Calculated properties

compound, symmetry, theory, result
Mg3RhZn8, R3m, DFT-r2SCAN, maximum ρλ over the transport axes 26.1 ×10⁻¹⁶ Ω m²
Mg2Mn3VS8, C2/m, DFT-r2SCAN, average Bader volume per Mg atom 6.5 Å^3; average Bader volume per Mn atom 10.3 Å^3; average Bader volume per V atom 9.7 Å^3; average Bader volume per S atom 27.3 Å^3